DFT results

[DFT-PBEsol] Nb7Ge [I4/mmm], +1.5% uniaxial strain along [110]: average volume per atom = 17.2 Å^3/atom
[r2SCANh] Al3 In1 La4 O12 [No. 2]: computed band gap E_g = 5.61 eV
[vdW-DF-C09] Al1 Fe1 Mn1 Mo1 [No. 216] (remark: without LO-TO splitting): maximum zone-center phonon frequency (no LO-TO splitting) = 368 cm^-1
[DFT-PBEsol] Cl4 Cu1 Li3 [No. 160] (remark: without LO-TO splitting): maximum zone-center phonon frequency (no LO-TO splitting) = 416 cm^-1